r²SCAN predicts that a (111)-cut slab of IrRh3 (about 11 Å thick, with Co for the outermost Ir) has a net spin moment of 0.42 μB/atom.
PBEsol predicts that a neutral missing Y atom (VY) in LaYOs4 (F-43m) (48-atom cell, from the pure elements) has a defect formation enthalpy ΔHf of 4.44 eV.
HSE06 gives Cu at the Ni position (CuNi) in MgNiO2 (Pmmm) (1 in 8) (remark: doubtful) a computed largest eigenvalue gap in the neighborhood of the Fermi level of 2.463 eV.
r²SCAN gives Pt7Au2(0001) (P-31m) (20.6 Å film) an electronic DOS in a window of about ±0.2 eV centered on the Fermi energy of 1.299 states/eV per atom.
SevenNet-0 (machine-learned potential) gives As substituting for P (site 1 of 2) in In2Al2NP3 (Pmm2) (1 in 12) a substitutional energy of 0.26 eV.
SevenNet-0 (machine-learned potential) gives HfNbTi3C5(110) (I4mm) (4.4 Å film) a surface energy γ of 1.66 J m⁻².
r²SCAN predicts that MgAg2TiSe4 (I-4) has a cell length a of 6.014 Å and a c-axis lattice parameter of 11.53 Å.
HSE06 gives La2SnO5 (Pbam) a computed largest eigenvalue gap in the neighborhood of the Fermi level of 3.790 eV and a computed highest occupied to lowest unoccupied eigenvalue gap of 3.790 eV.
vdW-DF3-opt1 predicts that the (100) surface of LaY2Sc2 (P4/mbm) (9.1 Å film) has a WF of 3.31 eV.
r²SCAN gives Bi at the Ge position (BiGe) in L12 Ni3Ge (1 in 8) a substitutional energy of 2.20 eV.
MACE-MPA-0 (machine-learned potential) gives a neutral missing Pd atom (VPd) in Ti4Fe3Pd (P4/mmm) (32-atom cell, from the pure elements) a defect formation enthalpy ΔHf of 1.58 eV.
SevenNet-0 (machine-learned potential) predicts that a neutral missing F atom (VF) (1-fold site) in thallium tetrafluoroaluminate (C2/c) (24-atom cell, from the pure elements) has a defect formation enthalpy ΔHf of 4.84 eV.
PET-MAD-S 1.6 (machine-learned potential) gives Nb2PtGa3 (P63/mmc) a frequency of the lowest Γ-point optical mode (negative values denote imaginary frequencies) of 53.55 cm⁻¹.
r²SCAN+D3(BJ) predicts that TiTaTe (P4/nmm) has a computed electronic band gap of 0.00 eV.
r²SCAN gives the (001) surface of K2TlBr3 (Immm) (20.9 Å film) a valence band maximum below the vacuum level of 5.15 eV.
r²SCAN gives a neutral missing S atom (VS) (site 2 of 2) in La6SiP2S3 (C2/m) (36-atom cell) an electronic DOS in a window of about ±0.4 eV centered on the Fermi energy of 0.399 states/eV per atom.
r²SCAN gives the (110) surface of VB (I41/amd) (6.3 Å film) an electronic DOS in a window of about ±0.2 eV centered on the Fermi energy of 0.481 states/eV per atom.
HSEsol predicts that VMo4GeSi2(101) (I4/mcm) (10.8 Å film) has a WF of 4.40 eV.
LDA predicts that ZnWN2(11-20) (P63/mmc) (4.3 Å film) (remark: doubtful: the gap is so narrow that the bands may be crossed or inverted) has a computed minimum direct band gap of 0.099 eV.
PBEsol gives the (100) surface of GaAl4As5 (I-4m2) (6.0 Å film) a computed minimum direct band gap of 0.555 eV.
HSE12s+SOC predicts that SrCa4Au2(100) (P21/m) (7.6 Å film) has a WF of 3.03 eV.
LDA gives MgCd2S2Te (P3m1) (remark: doubtful: it includes the strain energy of another functional's geometry) an E_form of -0.76 eV/atom.
r²SCAN+D3(BJ)-ATM gives a neutral Ca interstitial in Ca2ZrSnN4 (P2/m) (32-atom cell, from the pure elements) a defect formation enthalpy ΔHf of 6.66 eV.
HSE06 predicts that barium bismuth oxyborate (C2/m) has a V/N of 15.9 Å³/atom.
HSE06 predicts that Pt at the Ni position (PtNi) in MoNiCu2 (P4mm) (1 in 8) has an electronic DOS in a window of about ±0.4 eV centered on the Fermi energy of 0.461 states/eV per atom.
PBEsol predicts that Zr at the Ti position (ZrTi) (next to 7 Al and 7 Ti) in Ti3Al2 (R-3m) (1 in 21) has a substitutional energy of 0.15 eV.
HSE06 predicts that the (101) surface of L10 AuCu (P4/mmm) (6.6 Å film) (remark: doubtful: it includes the strain energy of another functional's geometry) has a surface energy γ of 1.01 J m⁻².
HSE06 predicts that InGa4P4Sb(100) (Imm2) (4.0 Å film) has a computed electronic band gap of 2.27 eV.
PBEsol gives V2CoPd(110) (P4/mmm) (3.7 Å film) a WF of 4.54 eV.
PBEsol predicts that MgHg2Zn2Te5(11-20) (R3m) (4.5 Å film) has an electron affinity χ of 3.46 eV.
r²SCAN gives Na6CrFeSi2C2O14 (Pm) (remark: not the ground state) a net spin moment of 0.31 μB/atom.
r²SCAN predicts that Ag7Cu(100) (Cmmm) (11.7 Å film) has a surface energy γ of 1.10 J m⁻².